Formula & System & Method & Remark & In 3d binding energy relative to the average for indium in the defect-free film [eV] \\
\hline
InGaZnO$_4$ in the amorphous state & In atom (with a share of the trapped electrons; neighbours O at 2.06, 2.22, 2.28 and 2.31 Å; nearest metal Ga at 2.62 Å; 1.58 Å from the defect) at an O vacancy (charge 0; the missing O was bonded to 2 In and 2 Ga; nearest metals In at 1.6 Å, Ga at 2.0 Å, Ga at 2.4 Å, In at 2.6 Å and Zn at 2.9 Å) & r²SCAN ΔSCF & not checked against measurements; a learned potential made the glass & -0.27 \\